DFT results

| Formula | Space group | Theory | Remark | Bulk modulus [GPa] |
|---|---|---|---|---|
| Ag1 Au4 Hg1 Sc2 Si4 | Imm2 | PET-MAD-S 1.6 (machine-learned potential) | - | 96 |
| Cs2 Fe1 O6 Sr1 | Fm-3m | PET-OMat-S (machine-learned potential) | not the ground state | 59 |
| Ca2Zn3O5 | R-3m | rigid-ion Morse (force field) | - | 149 |
| C4 Si3 Ti1 | P-4m2 | PET-MAD-S 1.6 (machine-learned potential) | - | 200 |
| ZrV2Al2 | P4/mbm | DFT (PBEsol) | - | 138 |
| Ge1 Si1 Ta2 Ti2 | P4mm | SevenNet-0 (machine-learned potential) | - | 185 |
| N1 Sc1 Sn1 Zr1 | P63mc | DFT (PBEsol) | - | 134 |
| C1 Ge3 Si2 Sn1 Ta1 | Cm | DFT (PBEsol) | - | 80 |
| Cs4Ca2MgZnAs4 | I-42m | DFT (PBEsol) | - | 22 |
| Cd1 In2 O6 Si1 | R3 | MACE-MPA-0 (machine-learned potential) | - | 151 |
| Al1 Ga1 In3 N8 Sc3 | P2/m | PET-OMat-S (machine-learned potential) | - | 179 |
| Ca1 P1 Rh1 | P-6m2 | DFT (PBEsol) | - | 99 |
| In5P2As2Sb | I-4m2 | DFT (PBEsol) | - | 56 |
| IrCuGa4 | P4/mmm | DFT (PBEsol) | - | 114 |
| Al1 Nb1 O4 | F-43m | DFT (PBEsol) | - | 96 |
| C1 N1 Ta2 Ti2 | P-3m1 | HSE06 hybrid DFT | - | 244 |
| NbCu | P4/mmm | HISS | - | 169 |
| Mo3 V6 W1 | Amm2 | PET-OMAD-S (machine-learned potential) | - | 206 |
| CsCuTe | P63/mmc | BEEF-vdW | - | 24 |
| BaRaCaSeO6 | F-43m | vdW-DF2 | - | 99 |
| Al2 As3 In4 N1 Sb2 | Pm | DFT (PBEsol) | - | 59 |
| Hf1 O2 Sn3 Zr4 | Fmmm | MACE-MPA-0 (machine-learned potential) | - | 94 |
| RuCu2Al | Pmmm | DFT (PBEsol) | - | 191 |
| HfZrGe | P4/nmm | MACE-MPA-0 (machine-learned potential) | - | 114 |
| Au1 Ba2 La1 O6 | Fm-3m | DFT (PBEsol) | - | 133 |
| Cd1 Hg1 Te4 Zn2 | I-4 | DFT (PBEsol) | - | 46 |
| Al1 P1 S1 Zn1 | R3m | PET-OMAD-S (machine-learned potential) | - | 78 |
| Ag2 Ga1 Sr1 | R-3m | PET-OMAD-S (machine-learned potential) | - | 44 |
| B1 O3 Sb1 Sr3 | P63/mmc | DFT (PBEsol) | - | 57 |
| Ag1 Au3 Pd6 Sb2 | Cm | PET-MAD-S 1.6 (machine-learned potential) | - | 126 |
| Lu2GeMoO8 | I-4 | DFT (PBEsol) | - | 162 |
| Ag1 Ba2 O4 Sc1 | P4/mmm | MACE-MPA-0 (machine-learned potential) | - | 81 |